Crystal & Space group & Method & Cell volume per atom [Å³ per atom] \\
\hline
monoclinic KAuCdS$_{2}$ & P2/c & PET-OMat-S (machine-learned potential) & 28 \\
triclinic Pb$_{5}$SSe$_{4}$ & P$\bar{1}$ & r2SCAN & 29 \\